First-principles data

formula & space group & system & method & remark & result \\
\hline
Zr2Al2O7 (amorphous) & - & one Ne atom, at one cell's bottleneck, in a ring of 3 Al, 2 Zr and 5 O atoms, centred 1.2 Å from the nearest atom of the undisturbed glass, closest contact Ne to O 2.11 Å & r2SCAN+rVV10 & not checked against measurements; a learned potential made the glass; bonds of the glass change; counted from a lower form of the glass & E_a for permeation (highest transition state on the easiest route through the glass vs. the free gas) 2.84 eV; percolation barrier for diffusion through the glass, measured from the deepest site 2.60 eV; ΔZPE (permeation barrier) 0.05 eV \\
amorphous Ga-Zn oxide (Ga:Zn = 2:1) & - & O atom (neighbours Ga at 1.79 Å (which has 4 O), Ga at 1.88 Å (4 O), Zn at 1.94 Å (4 O)), defect-free, quenched sample 8, 1 eV broadening, energy scale calibrated to ZnO's measured peak & LAK with a full core hole on r2SCAN geometries & such values missed their lab check; a learned potential made the glass & oxygen K-edge photoabsorption onset (defined by σ reaching 0.25 Mb) 532.62 eV; centroid energy of the O K-edge absorption spectrum between 528 and 548 eV 538.59 eV; X-ray absorption peak energy E_p (O K edge, 1st of 2 peaks) 535.8 eV; O K-edge absorption peak energy (2nd of 2 peaks) 544.0 eV \\
zinc-blende silicon carbide & - & gold at the silicon position (AuSi), N↑ − N↓ equivalent to 2 μB at q = +1 and 3 μB at q = 0 & HSE06 + one-dimensional multiphonon theory & from an extrapolated curve; such values missed their lab check badly, and real capture can be far faster & direct non-radiative multiphonon capture cross-section for holes at room temperature, defect initially in charge state 0 3.6e-16 cm²; direct non-radiative multiphonon capture cross-section for holes at 150 K, defect initially in charge state 0 4.5e-16 cm²; direct non-radiative multiphonon capture cross-section for holes at 450 K, defect initially in charge state 0 3.7e-16 cm²; direct multiphonon hole capture coefficient at room temperature for the defect in charge state 0 3.2e-09 cm³/s; thermal activation energy of σ_p near 300 K, hole capture by the defect in charge state 0 0.00 eV \\
W(NtBu)2(NMe2)2 adsorbed on bare Ta(110) & - & coverage 0.81 per nm², reacted: split into WC10H24N3 (on Ta), C2H4N (on Ta) and 2 × H (on Ta), 1 W-N and 2 C-H bonds opened & vdW-DF2 & the same calculation in r2SCAN+rVV10 missed its lab check; other products may be lower & adsorption energy with surface reaction, referenced to the gas-phase molecule (exothermic negative) -4.88 eV \\
gas-phase dissociative electron attachment e⁻ + PdMe2(PMe3) → PdMe2⁻ + PMe3 & - & - & r2SCAN-D4//ωB97X-D3(BJ) & not checked against measurements & thermodynamic threshold energy at 0 K 0.87 eV \\
amorphous 1:1:4 indium-gallium-zinc oxide & - & In atom (neighbours O at 2.07, 2.13, 2.15, 2.16 and 2.36 Å; nearest metal Zn at 3.03 Å; 4.94 Å from the defect) at an O vacancy (charge +1; the missing O was bonded to 4 Zn; nearest metals Zn at 1.8 Å, Zn at 2.1 Å, Zn at 3.1 Å, Zn at 3.2 Å and In at 3.4 Å) & DFT-r2SCAN & not checked against measurements; a learned potential made the glass; it may ionize in a larger cell; this method's Ga and In couplings were 30 to 70% too small in two measured radicals; the isotropic part lacks core polarization; this form is never the stable one in HSE06 & a_iso(¹¹⁵In) 121 MHz; principal hyperfine parameter A_ii of ¹¹⁵In (smallest in magnitude) 119 MHz; principal hyperfine parameter A_ii of ¹¹⁵In (second largest in magnitude) 120 MHz; principal value of A(¹¹⁵In) with the largest magnitude 124 MHz \\
pristine (0001) face of beta-Si3N4 & - & band of the rock of CH3 bonded to N (the 2nd highest in wavenumber of 3 such; 2 modes per cell) at the reacting site after the step SiMe3(NMe2) → SiMe3* + NMe2*, A_cell = 1.5 nm² & DFT-PBEsol & such values missed their lab check in r2SCAN+rVV10; the product may have lower forms & intensity-weighted mean harmonic frequency 1096 cm^-1 \\
one cesium atom on free-standing monolayer 1H-WSe2 with oxygen in place of one selenium of the upper face & - & at the site where it settles coming from above & r2SCAN+rVV10 & the spin state depends on the k-mesh & atomic moment of cesium by Hirshfeld analysis 0.00 μB; total magnetization 1 μB \\
amorphous 10:1:1 indium-gallium-zinc oxide & - & O atom (neighbours In at 2.05 Å (which has 5 O), In at 2.09 Å (6 O), In at 2.10 Å (4 O); 2.18 Å from the defect) at an O vacancy (charge +2; the missing O was bonded to 4 In; nearest metals In at 2.2 Å, In at 2.4 Å, In at 2.7 Å, In at 2.8 Å and In at 3.5 Å), 1 eV broadening, energies calibrated against the measured ZnO peak & LAK with a full core hole on r2SCAN geometries & not checked against measurements; a learned potential made the glass & O K-edge σ_abs at peak 1 of 5 0.94 Mb; O K-edge XAS intensity at the top of peak 2 of 5 (as a cross section) 0.51 Mb; σ_peak (O K-edge XAS, peak 3 of 5) 0.61 Mb; O K-edge NEXAFS peak height (absolute cross section, 4th of 5 peaks) 0.51 Mb; O K-edge NEXAFS peak height (absolute cross section, 5th of 5 peaks) 0.49 Mb \\
layered hexagonal (held flat) Al0.67Sc0.33N with Zn on 2.08% of the cation sites and Hf on 2.08% of the cation sites & - & stress-free, one quasi-random Al30Sc16HfZnN48 cell & r2SCAN+rVV10 & - & effective coordination number of Al 4.5; average bond length l_av of Al 1.976 Å; effective coordination number of Sc 4.8; average bond length l_av of Sc 2.113 Å; effective coordination number of Zn 4.3; average bond length l_av of Zn 2.095 Å \\
clean Pd(111) & - & surface Pd atom (bonded to 9 Pd, and to C and Ru of the adsorbate; 0.1 Å above the adsorbate-free surface's top heavy atom) beside intact adsorbed Ru(EtCp)2, surface concentration Γ = 0.95 nm⁻² & RPBE ΔSCF on r2SCAN+rVV10 geometries & its lab check passed, but had no case like this; partly dissociated, with a bond stretched by over 18% & E_B(Pd 3d5/2) (E_F = 0, calibrated to one experimental line) 335.18 eV; XPS chemical shift of Pd 3d5/2 from the substrate component 0.09 eV \\
I-doped CdTe (F-43m, 2.3×10²⁰ cm⁻³, 1.56% of Te sites substituted) & - & ordered neutral dopants, r2SCAN+rVV10 lattice parameters of the pristine host, spin-orbit coupling neglected & LAK on r2SCAN geometries & not checked against measurements & no. of mobile electrons per dopant atom 1 \\
ordered Hf0.5Zr0.5O2 & P21 & platinum at the zirconium position (PtZr), alloy with an ordered atomic arrangement & DFT-HSE06 & spin-orbit coupling matters here, and is left out; less sure for a partly filled d or f shell; the host's gap may be too narrow & transition level ε(0/+) measured from the VBM 1.05 eV; transition level ε(0/+) measured down from the CBM 4.69 eV; transition level ε(4-/2-) measured from the VBM 4.17 eV; transition level ε(4-/2-) measured down from the CBM 1.57 eV \\
reaction Mo((CH3)3CN)2* → Mo(CH3C(CH2)(CH3)N)((CH3)3CN)* + H* on Si-terminated Mo5Si3(110) & - & - & optB88-vdW//rev-vdW-DF2 & this method puts whole depositions too far uphill & reaction energy with each species adsorbed separately -0.54 eV \\
Ge3N4 (germanium nitride) & P63/m & β-Si3N4 prototype, stretched along [10-10] with all other strains free to relax & DFT-r2SCAN & - & E_strain at tensile strain ε = 15% 194.5 meV/atom; E_strain at tensile strain ε = 17.5% 259.6 meV/atom; E_strain at tensile strain ε = 20% 330.5 meV/atom; E_strain at tensile strain ε = 22.5% 404.7 meV/atom \\
unsupported (-111) nanosheet comprising 6 cationic layers of m-HfO2 (P21/c) & - & 44 Å² surface cell, 2 H2O added to each of the top and bottom faces & one-shot HSE06 on r2SCAN+rVV10 orbitals and geometries & this method missed its lab check; sensitive to the arrangement of H; the k-mesh can miss a band edge & mean bulk-based ionization potential (IP) of the top and bottom surfaces 7.24 eV \\
elementary step *CH3CH(CH3)OH → *CH3CH(CH3)O + *H on the Si/Ti-terminated (131) facet of TiSi2 (C54 structure, a < b < c) & - & - & rev-vdW-DF2 & not checked against measurements & reaction energy with each species adsorbed separately -0.73 eV \\
Si0.5Ge0.5(100)-(2×1), with one Cl on each dimer atom & - & etch step (*Ge)(*Si)GeCl2 + Cl(g) → (*Si)GeCl3 + *Ge• (Cl• breaking the Ge-Ge back bond; once the site has reacted with 1 Cl2), at a site where one Ge atom starts bonded to Cl at 2.18, Cl at 2.27, Si at 2.44, Ge at 2.53 Å, 1.22 nm² cell & HSE06-D3(BJ)//r2SCAN+rVV10 with a ωB97M-V cluster correction & r2SCAN+rVV10 missed its lab check on barriers; includes the strain of a crowded layer; one random arrangement of the alloy; semilocal DFT tends to lower or remove radicals' barriers; the saddle may be that of another motion; without the halogen atom's spin-orbit coupling & energy of the transition state relative to the isolated reactants -0.12 eV \\
uncovered AlN (10-10) crystal face & - & etch step *Al + *NH2 + HCl(g) → *Al-Cl + NH3(g) (HCl turning NH2 into NH3; once the site has reacted with 2 HCl), 0.93 nm² slab model & r2SCAN+rVV10 & - & interatomic distance between the newly bonded Al and Cl atoms in the product 2.23 Å \\
gaseous B(iPr)3 & - & name: triisopropylborane & ωB97X-D3(BJ) & - & Hirshfeld charge of the boron atom 0.18 e; Hirshfeld charge on each isopropyl ligand -0.06 e \\
amorphous 3:1:1 indium-gallium-zinc oxide & - & In atom (bonded to 6 O; 3.42 Å from the defect) at an O vacancy (charge +2; the missing O was bonded to 1 In and 2 Ga; nearest metals Ga at 2.1 Å, Ga at 2.2 Å, In at 2.8 Å, In at 3.4 Å and In at 3.5 Å) & DFT-r2SCAN & not checked against measurements; a learned potential made the glass; without the cell's charged background, about 0.2 eV higher per unit of positive charge; with the core hole its sign may differ & In 1s binding energy shift in the initial-state approximation, relative to the In mean in the pristine film 0.01 eV; defect-induced initial-state shift in the In 1s binding energy of the same atom 0.05 eV \\
cubic BAs & F-43m & Cd on B's site & DFT-HSE06 & not converged with the cell's size; not checked against measurements & FWHM at room temperature of the luminescence from electron capture by a centre of charge 0 0.25 eV \\
C in place of O with additional H near the interface of amorphous SiO2 atop amorphous InGaZnO4 in model 2 & - & 6.6 Å deep in a-InGaZnO4, measured from interface 1 & HISS & one site in one model; one charge is only metastable; the glass itself may hold the carrier; the passivant doesn't stay bonded at the defect; a nearby site is lower; a lower state of another sort isn't counted; includes a wider rearrangement of the stack; an unsure charge correction; its depth differs with its charge; the same calculation in HSE06 missed its lab check & trap energy E_T − E_V for the +7/+5 transition, with respect to the a-InGaZnO4 valence band 3.75 eV \\
amorphous SiO2 surface model (OH coverage = 4.1 nm⁻²) & - & band of the bend of OH bonded to Si (the 2nd highest in wavenumber of 3 such; one mode per cell) at the reacting site after the step O-H* + O-MoOCl3* → (O)2MoOCl2* + HCl (earlier: MoOCl4 binds at O-H and loses Cl as HCl), A_cell = 1.5 nm² & DFT-PBEsol & such values missed their lab check in r2SCAN+rVV10; one small patch, and a learned potential made the glass; another conformer than in r2SCAN+rVV10; the product may have lower forms & ν̃_harm 922 cm^-1 \\